C5H9NO2PbS [P21] by r2SCAN+rVV10 -> phonon free energy Fph(50 K) 208 meV/atom, phonon free energy Fph(100 K) 206 meV/atom, phonon free energy Fph(200 K) 200 meV/atom, phonon free energy Fph(298 K) 190 meV/atom, phonon free energy Fph(600 K) 138 meV/atom, phonon free energy Fph(1000 K) 32 meV/atom
MgGaAlTe₂Se₂ [P1] by r2SCAN and r2SCAN+rVV10 -> total (electronic + ionic) dielectric constant 9.0
ScIr₃Si₇ [R3̄c] by DFT-r2SCAN (remark: without LO-TO splitting) -> top zone-centre optical mode 454 cm^-1
Sr₂CaBi₂ [P3̄m1], mobile holes (h⁺) by r2SCAN + spin-orbit coupling (remark: The undoped crystal's own electrons and holes change the coefficient by 10 μV/K or more up to 10¹⁸ per cm³ at 600 K and up to 10¹⁹ at 900 K, and the second set's often at heavier doping and lower temperature too. Those values hang on the gap, and on giving electrons and holes the same relaxation time. r2SCAN usually makes a gap too narrow. HSE06 gives these bands a gap of 0.32 eV) -> absolute Seebeck coefficient S(T = 900 K) at doping level N = 1e+18 cm⁻³ 0 uV/K, absolute Seebeck coefficient S(T = 900 K) at doping level N = 1e+19 cm⁻³ 288 uV/K, absolute Seebeck coefficient S(T = 900 K) at doping level N = 1e+20 cm⁻³ 185 uV/K, absolute Seebeck coefficient S(T = 900 K) at doping level N = 1e+21 cm⁻³ 61 uV/K